Simulation summary

## O vacancy with added F near the amorphous Hf$_{0.5}$Zr$_{0.5}$O$_{2}$/amorphous SiO$_{2}$ interface, 1.2 Å deep in a-Hf$_{0.5}$Zr$_{0.5}$O$_{2}$, measured from interface 1
HISS results
remark: one site in one model; a nearby site is lower; a lower state of another sort isn't counted; a lower structure may be missing; not checked against measurements
passivation reaction energy (negative if exothermic) exchanging atoms with F2 molecules (Fermi level at mid-gap of amorphous Hf0.5Zr0.5O2): -4.78 eV
passivation reaction energy (negative if exothermic) from HF, releasing 1/2 H2 (Fermi level at mid-gap of amorphous Hf0.5Zr0.5O2): -1.74 eV

## orthorhombic TiSi$_{2}$ [No. 63], Sc diffusion via vacancies, on the Ti site, paired with a V_Ti, axes a < c < b, rich limits from the pure elements or spontaneous vacancy formation, competing phases ignored
r²SCAN results
remark: this method missed its lab check; an upper bound; diffusion in real samples may be far faster
activation energy of diffusion with equilibrium vacancies (Ti-rich): 7.92 eV
activation energy of diffusion with equilibrium vacancies (Si-rich): 6.51 eV

## amorphous Ga-Zn oxide (Ga:Zn = 1:5), O atom (bonded to 1 Ga and 3 Zn; 3.56 Å from the defect) at interstitial H (charge -1; as a hydroxyl; nearest metals Zn at 2.4 Å, Ga at 2.4 Å, Zn at 2.5 Å, Zn at 2.7 Å and Zn at 2.7 Å)
HSE06 on r2SCAN geometries results
remark: such values missed their lab check; a learned potential made the glass; metals trap two of the electrons, and in HSE06 such forms are almost never as stable as charge +1; includes a lasting rearrangement of the glass
quadrupole coupling C_Q of ¹⁷O: 3.37 MHz

## gaseous Hf(tBu)(OMe)3, name: (tert-butyl)trimethoxohafnium
binary-encounter-Bethe (BEB) theory on G0W0 levels//ωB97X-D3(BJ) results
remark: not checked against measurements
peak total electron-impact ionization cross section: 32.0 Å²
electron energy at the peak of the ionization cross section: 76 eV

## splitting of Rh(CH$_{2}$CHCH$_{2}$)(CO)$_{2}$* into Rh(CH$_{2}$CHCH$_{2}$)(CO)* and CO* on the (111) face of rhodium with preadsorbed oxygen at 7.9 × 10¹⁴ cm⁻², surface cell area 1.01 nm²
r2SCAN+rVV10//rev-vdW-DF2 results
remark: the same calculation in rev-vdW-DF2 missed its lab check on clean surfaces' barriers; the saddle has no imaginary mode on a rigid slab; the layer rearranges into a higher form than its reference, and a lower one may exist; the search may have missed a lower arrangement of the layer; the slab's lower magnetic state isn't used
energy of the transition state relative to the gas-phase reactant: -2.06 eV
energy of the transition state less that on the clean surface, both relative to the gas: 1.48 eV

## gas-phase dissociative ionization e⁻ + YCl2(OtBu) → YCl2 + OtBu⁺ (rearranged) + 2 e⁻
r2SCAN-D4//ωB97X-D3(BJ) results
remark: not checked against measurements
thermochemical threshold energy at 0 K: 10.92 eV

## polar orthorhombic (Pca21) Hf0.5Zr0.5O2 with La on 6.25% of the cation sites, Gd on 6.25% of the cation sites and compensating vacancies on 3.12% of the O sites, stress-free, one quasi-random Hf14Zr14La2Gd2O62 cell
GGA-PBEsol results
remark: not checked against measurements
Hill bulk modulus: 197 GPa
Hill shear modulus: 85 GPa

## the reaction Ru(chd)(CO)3* + O* → Ru(chd)(CO)2* + CO2* on Ru(10-15) precovered with 5.9 O per nm², 1.69 nm² cell, chd: 1,3-cyclohexadiene
harmonic transition-state theory on optB88-vdW//rev-vdW-DF2 results
remark: the same calculation in rev-vdW-DF2 missed its lab check on clean surfaces' barriers; a ligand is bound by another atom than usual; the layer rearranges into a higher form than its reference, and a lower one may exist; an adsorbed state may be short-lived; the barrier may be far too high, as the path may not begin at the reactant's lowest pose; the search may have missed a lower arrangement of the layer; may be too fast, as any rise to the separated fragments isn't counted
log10 of the forward rate constant in s⁻¹ (200 °C, per site at unit coverages): -2.7
log10 of the forward rate constant in s⁻¹ (300 °C, per site at unit coverages): 0.1
log10 of the forward rate constant in s⁻¹ (400 °C, per site at unit coverages): 2.1

## trigonal W$_{2}$C [No. 162], F bound to the W vacancy, F coordinated by 3 W and 1 C, vacancy formation energy included, F referenced to F$_{2}$ gas and removed W to elemental W
r²SCAN results
remark: not checked against measurements
solution energy (without zero-point energy): -0.66 eV
solution energy (with zero-point energy): -0.64 eV

## InGaZnO4 [P2/m], Mg on Zn's site next to a vacancy of Zn, with its cations ordered, net spin 1 μB at charge +1 and 0 μB at charge 0
r2SCAN + one-dimensional multiphonon theory with HSE06 coupling results
remark: one charge is never the lowest (negative U); the spin is unsure; from an extrapolated curve; such values missed their lab check badly, and real capture can be far faster
direct multiphonon capture cross-section at 300 K (hole capture at charge 0): 4.6e-16 cm²

## C on O's site with added H near the interface of amorphous Al2O3 on β-Ga2O3(-201), β-Ga$_{2}$O$_{3}$, 0.8 Å from interface 1
TASK results
remark: one site in one model; a metastable level in HSE06; the passivant doesn't stay bonded at the defect; the same calculation in HSE06 missed its lab check
transition level above valence band of β-Ga2O3 (+2/+1): 0.70 eV
transition level above valence band of β-Ga2O3 (+1/0): 1.86 eV

## reaction Si2H6* → SiH3SiH2* + H* on Si-terminated MnP-type RhSi(011) (axes b < a < c) precovered with 4.4 CH2CHCH2 per nm², surface cell area 1.58 nm²
r2SCAN+rVV10//rev-vdW-DF2 results
remark: the same calculation in rev-vdW-DF2 missed its lab check on clean surfaces' barriers; an adsorbed state may be short-lived; the barrier may be too high, as the path starts above the reactants' lowest state; the layer rearranges into a higher form than its reference, and a lower one may exist; the saddle is mainly another motion than the bond's breaking
activation barrier from the adsorbed reactant: 1.03 eV

## the reaction PtF6* → PtF5* + F* on Si-terminated PtSi(011) (axes b < a < c) precovered with 5.7 Cl per nm², 1.58 nm² cell
RPBE//rev-vdW-DF2 results
remark: the surface itself rearranges; the layer rearranges into a higher form than its reference, and a lower one may exist; an adsorbed state may be short-lived; no saddle, as the path falls straight to the products; further bonds break past the saddle
energy of the proposed path's top above the adsorbed reactant: 0.23 eV

## tetragonal P42/nmc ZrO$_{2}$ with Sr and Nb substituting 3.12% and 6.25% of the cations, respectively, fully relaxed, single Zr$_{29}$Nb$_{2}$SrO$_{64}$ SQS
HSE results
remark: not checked against measurements; the tetragonal cell is distorted, and is tetragonal only on average
shortest edge of the pseudocubic cell: 5.087 Å
middle edge of the pseudocubic cell: 5.098 Å
longest edge of the pseudocubic cell: 5.223 Å

## oxidation of the Zn–S bond in the ZnS cluster model Zn(OH)(H$_{2}$O)$_{2}$-SH by H$_{2}$O$_{2}$ in aqueous solution, 3 extra explicit H2O, [etchant] = 1 M, multistep oxidation pathway
ωB97M-V/C-PCM//B3LYP-D4 results
remark: this method missed its lab check; includes the metal's uptake of water; the metal may hold too few waters
Gibbs energy of the reactant complex relative to the separated reactants (25 °C): -20.3 kJ/mol
Gibbs energy of the first transition state relative to the separated reactants (Zn-O forms and H transfer, 25 °C): 11.3 kJ/mol
Gibbs energy of the intermediate relative to the separated reactants (with the bond whole and a new group other than water on the metal, 25 °C): -11.1 kJ/mol
Gibbs energy of the product complex relative to the separated reactants (25 °C): -177.8 kJ/mol

## cubic BAs, K$_\text{i}$ defect, at the energy minimum of the migration path
r²SCAN results
remark: not checked against measurements
relaxation volume (charge +1, Fermi level at the valence band top): 31.8 Å³
relaxation volume (charge +1, Fermi level at the conduction band bottom): 30.7 Å³

## amorphous ternary oxide containing indium and gallium in a mole ratio of 2 to 1, In atom (bonded to 5 O; to 6 O without the defect; 2.31 Å from the defect) at an O vacancy (charge +2; the missing O was bonded to 4 In; nearest metals In at 1.8 Å, In at 2.3 Å, In at 2.5 Å, In at 2.8 Å and Ga at 3.5 Å)
HSE06 on r2SCAN geometries results
remark: such values missed their lab check, which had only other elements; a learned potential made the glass; includes a lasting rearrangement of the glass
quadrupole coupling C_Q of ¹¹⁵In: -319 MHz

## substitutional Cu on an Ga site with added H near the amorphous HfO$_{2}$/amorphous InGaZnO$_{4}$ interface, 3.1 Å deep in a-InGaZnO$_{4}$, measured from interface 1
HISS results
remark: one site in one model; not checked against measurements
binding energy (positive if bound) relative to a free H atom (charge 0 before and after): 5.59 eV
binding energy (positive if bound) relative to a free H atom (Fermi level at the VBM of amorphous InGaZnO4): 6.72 eV
binding energy (positive if bound) relative to a free H atom (Fermi level at mid-gap of amorphous InGaZnO4): 5.22 eV
binding energy (positive if bound) relative to a free H atom (Fermi level at the CBM of amorphous InGaZnO4): 3.45 eV

## the gas-phase protolysis GeCl4 + HBr → GeBrCl3 + HCl
transition-state theory with Eckart tunneling on ωB97M-V//ωB97X-D3(BJ) results
remark: this method missed its lab check on rates
log10 of the reaction probability per collision (100 °C, high-pressure limit): -22.9
log10 of the reaction probability per collision (200 °C, high-pressure limit): -18.8
log10 of the reaction probability per collision (300 °C, high-pressure limit): -16.1
log10 of the reaction probability per collision (400 °C, high-pressure limit): -14.1

## GaN(0001) surface with hydrogen adatoms, reaction B(C2H5)3(g) + H* → B(C2H5)2* + C2H6(g) (exchange with a surface group; the molecule's C atom bonds to the surface group's H atom, and the rest of the molecule stays on the surface) at a surface Ga atom, H-covered to 0.75 monolayer, 1.05 nm² periodic surface cell
HSE06-D3(BJ)//r2SCAN+rVV10 results
remark: not checked against measurements; a lower path may exist
activation barrier (from the adsorbed state): 1.68 eV
transition-state energy (relative to the separated reactants): 0.88 eV
reverse barrier (from the adsorbed products): 1.27 eV
overall barrier (largest rise from any state to a later one, desorption included): 1.68 eV

## monoclinic Ga$_{2}$O$_{3}$, Fe$_\text{Ga}$ defect, charge -1, spin 2, on the Ga site with 6 O at a mean 2.00 Å, about Cs symmetry, nucleus: Ga with 6 O at 1.95 to 2.10 Å, 3.11 Å from the atom with the most spin, mean of 2 alike
HSE results
quadrupole coupling eQVzz/h of ⁶⁹Ga: 13.5 MHz
field-gradient asymmetry η: 0.32
net spin on the atom (in its Voronoi cell): 0.001 electrons
net s spin on the atom (in its PAW sphere): 0.001 electrons

## gaseous SiMe3(NHMe), name: trimethyl(methylamino)silane
binary-encounter-Bethe (BEB) theory on Hartree-Fock orbitals with an ωB97M-V threshold results
remark: this method missed its lab check
peak total electron-impact ionization cross section: 17.1 Å²

## hydroxylated α-cristobalite SiO$_{2}$(101) (single silanols, 4.9 OH/nm²), gain peak (mostly the O-H stretch of OH bonded to Si) in the infrared difference spectrum (after less before, reacting groups only, field normal to the surface, 20 cm-1 line width) of the step O-H* + SiMe3(NMe2) → O-SiMe3* + HNMe2, cell area 1.6 nm²
r2SCAN+rVV10 results
remark: such values missed their lab check in r2SCAN+rVV10; the product may have lower forms
harmonic wavenumber: 3817 cm-1

## m-ZrO$_{2}$, Si$_\text{Zr}$-V$_\text{O}$ pair, charge +1, spin 1/2, on the O site with 3 Zr at a mean 2.09 Å, about C1 symmetry, nucleus: Si with 4 O at 1.66 to 1.70 Å, part of the defect, 3.36 Å from the atom with the most spin
HSE results
remark: this charge is never the stable one; the isotropic part lacks core polarization
isotropic ²⁹Si hyperfine coupling a: -4.29 MHz
axial ²⁹Si hyperfine coupling b (A∥ = a + 2b): -0.30 MHz

## Mo3Al [Pm-3n], free-standing 0.97 nm diameter [100] nanowire, 24 atoms per repeat, as Al6Mo18, 300 K, current along the wire
r²SCAN results
remark: not checked against measurements; magnetic here, unlike the bulk, perhaps spuriously; functionals differ widely on its moments
ballistic conductance (Fermi level shifted by -0.2 eV): 6.29 G₀
ballistic conductance (Fermi level shifted by -0.1 eV): 5.91 G₀
ballistic conductance (Fermi level shifted by +0.1 eV): 4.97 G₀
ballistic conductance (Fermi level shifted by +0.2 eV): 6.00 G₀

## O-site Cl in amorphous In-Ga mixed oxide ([In]:[Ga] = 3:1), O site, first coordination shell in the undefected structure: 2 Ga (1.84, 1.88 Å) + 1 In (2.18 Å)
HSE06 (relaxed in HSE06) results
remark: a learned potential made the glass; not checked against measurements; one site in one model
Fermi level, counted upwards from the conduction band minimum, at which the ion takes two electrons and parts into a neutral O vacancy and a distant ion (charge +1): 0.65 eV

## RuO2 [P42/mnm], He migration by the interstitial mechanism, in the slowest direction, within the (001) plane
r2SCAN + harmonic transition-state theory results
remark: not checked against measurements; run without spin, though r2SCAN would give the crystal moments; rough, as the barrier is comparable to kT
log10 of the diffusivity in m²/s (100 °C): -27.7
log10 of the diffusivity in m²/s (400 °C): -18.3
log10 of the diffusivity in m²/s (800 °C): -14.0
activation energy of diffusion (Arrhenius slope at 400 °C): 1.55 eV
log10 of the diffusion prefactor D0 in m²/s (400 °C): -6.7

## S in place of Si at the MoSi$_{2}$(110) (tetragonal) / TaN(0001) (WC-type, Ta-terminated) coincidence interface, area per solute 0.71 nm², supercell with 4:9 surface cells, rotation angle 0.1°, in-plane strains in TaN of 2.8% and 2.5%
r²SCAN results
remark: not checked against measurements; an idealized interface, with no sites tried inside the TaN
segregation energy from a substitutional site in bulk MoSi2 (negative if bound) (most stable site): -0.94 eV

## SiO$_{2}$/Si(001) under 1.5% biaxial compressive strain, O atom (bonded to 2 Si at 1.59 Å with an angle of 164°; 5.7 Å from the defect's centre; 5.9 Å into the amorphous SiO2 from the other interface) at interstitial H (charge +1; 4.8 Å into the amorphous SiO2 from the interface) in a stack
PBEsol ΔSCF on HSE06 geometries results
remark: atoms' shifts narrowly missed their lab check; one small model of the interface
core-level O 1s binding-energy shift (relative to the same atom without the defect): 0.52 eV
initial-state part of the O 1s shift (relative to the same atom without the defect): 0.54 eV
final-state (screening) part of the O 1s shift (relative to the same atom without the defect): -0.02 eV

## amorphous ternary oxide containing gallium and zinc in a mole ratio of 5 to 1, H atom (neighbours Ga at 1.62 Å (which has 4 O); nearest O at 2.49 and 2.56 Å) at an O vacancy holding two H (charge 0; as two H on metals; the missing O was bonded to 3 Ga; nearest metals Ga at 1.7 Å, Ga at 1.9 Å, Ga at 2.0 Å, Ga at 3.2 Å and Zn at 3.2 Å)
r²SCAN results
remark: such values missed their lab check, which had only other elements; a learned potential made the glass; includes a lasting rearrangement of the glass
quadrupole coupling C_Q of ²H: 0.058 MHz
field-gradient asymmetry η: 0.24

## clean Cu(111) surface, C atom (bonded to 3 H and Si; one of 3 alike) of intact adsorbed trimethyl(pyrrolidino)silane, coverage = 0.67/nm2
r2SCAN+rVV10 results
shortest bond length C-H: 1.09 Å
longest bond length C-H: 1.10 Å
bond length C-Si: 1.86 Å
height above the adsorbate-free surface's top heavy atom: 3.1 Å

## cleavage of the Si–N bond of the silicon nitride cluster model SiF$_{3}$-N(SiH$_{3}$)$_{2}$ by H$_{3}$PO$_{4}$ in aqueous solution, associative pathway, 2 additional explicit waters, etchant concentration 1 mol/L
LC-ωPBE-D3(BJ)/SMD//B3LYP-D4 results
remark: this method missed its lab check
Gibbs energy of the reactant complex relative to the separated reactants (25 °C): 23.2 kJ/mol
Gibbs energy of the first transition state relative to the separated reactants (Si-O forms, 25 °C): 39.7 kJ/mol
Gibbs energy of the first intermediate relative to the separated reactants (adduct, 25 °C): 20.7 kJ/mol
Gibbs energy of the second intermediate relative to the separated reactants (adduct, 25 °C): 18.4 kJ/mol
Gibbs energy of the third transition state relative to the separated reactants (2 H transfers, 25 °C): 25.6 kJ/mol
Gibbs energy of the third intermediate relative to the separated reactants (adduct, 25 °C): 9.0 kJ/mol